Simulation summary

- rhombohedral Ra2LaBiO6 (R-3): r2SCANh formation energy -2.54 eV per atom
- tetragonal ThCo2Sn2 (I4/mmm): r2SCAN meta-GGA formation energy -0.24 eV per atom
- tetragonal KRe2P2 (I4/mmm): r2SCAN meta-GGA formation energy -0.33 eV per atom
- LuFe4As2 (P42/mnm): r2SCAN meta-GGA formation energy -0.41 eV per atom
- Sr2CoMnO6 (Fm-3m): r2SCAN+U formation energy -2.19 eV per atom
- cubic Sb4Si3O12 (P-43m): DFT (PBE) formation energy -1.89 eV per atom
- hexagonal CsMnH3 (P63/mmc): r2SCAN+rVV10 formation energy -0.17 eV per atom
- tetragonal Cs2AuI7 (I4/mmm): r2SCAN meta-GGA formation energy -0.79 eV per atom
- HfRu3B (P4/mbm): r2SCAN meta-GGA formation energy -0.53 eV per atom
- monoclinic MgBe2Se3 (C2): r2SCAN meta-GGA formation energy -1.06 eV per atom
- monoclinic Cu2MnTaO6 (C2/m): r2SCAN meta-GGA formation energy -1.83 eV per atom
- monoclinic CsCr3S5 (C2/m): DFT (PBE) formation energy -0.85 eV per atom